DFT results

## Ca2FePtAs2 (Pmc21)
DFT-PBE results
unit-cell parameter a: 4.388 Å
unit cell dimension b: 8.624 Å
unit-cell parameter c: 6.718 Å

## CdMgS2 (R3m, rhombohedral)
HSE06@PBE results
calculated minimum direct band gap: 2.759 eV

## BaSrHfZrO6 (F-43m, cubic)
DFT-PBE results
m_e*: 0.47 mₑ

## HfWCN (R3m)
DFT-r2SCAN results
unit-cell parameter a: 3.153 Å
unit-cell parameter c: 15.44 Å
mass density: 14.55 g/cm3
mean nearest-neighbour distance: 2.195 Å